First-principles data

NiAgTe (space group F$\bar{4}$3m, no. 216)
functional: PBEsol
C$_{44}$: 18.51 GPa
intraband plasma frequency ω$_p$ (isotropic average): 5.160 eV
product of resistivity and electron mean free path, averaged over directions: 11.14 10⁻¹⁶ Ω m²
Poisson's ratio (Hill): 0.407
v$_L$ (polycrystal): 3.896 km s⁻¹
S-wave velocity of the polycrystalline material: 1.544 km s⁻¹